First-principles data

rVV10 run on C4H2N2Te4 in P21/c, at 4.5 GPa finished: average DOS within approximately ±0.4 eV of the Fermi level = 0.315 states/eV per atom
r2SCAN+D3(BJ) run on C10H6Cl2AuI4N2 in P-1 finished: longest H–neighbour distance in the first coordination sphere = 1.082 Å
PET-OMAD-S (machine-learned potential) run on Nb3Mo2Cu2 in R3m, at 3 GPa finished: mean atomic volume = 15 Å3/atom
DFT-PBEsol run on Na2InBO4 in I-4 (remark: without LO-TO splitting) finished: maximum zone-center phonon frequency (no LO-TO splitting) = 839 cm^-1
r2SCAN+D3(BJ) run on AlBiSe in P21/m finished: calculated smallest direct gap = 0.984 eV
DFT-r2SCAN run on ordered Ga0.25Al0.75As0.5P0.5 in Pm, -4.5% strain along [010], no Poisson relaxation finished: avg. NN distance r_NN = 2.353 Å, shortest Al–neighbor distance in the first coordination shell = 2.335 Å, longest Al–neighbour distance in the first coordination sphere = 2.429 Å
MS1 run on RbFeCl3 in Pm-3m finished: mean atomic volume = 25 Å3/atom
DFT-HSE06 run on NbMnAs in P-62m (remark: not the ground state) finished: calculated bandgap energy = 0.0 eV